Crystal & Space group & Functional & Result \\
\hline
Mg3InGa & P21/m & r2SCAN meta-GGA & E_f -0.09 eV atom⁻¹ \\
Fr2NaPuI6 & Fm-3m & r2SCAN+rVV10 shifted to the HSE06 gap & n(0) 1.82; optical permittivity ε_opt 3.32; real refractive index (589 nm) 1.86; V-number 28; optical absorption edge at 1 μm⁻¹ (direct transitions only) 3.37 eV; calculated absorption edge offset above E_g 0.37 eV \\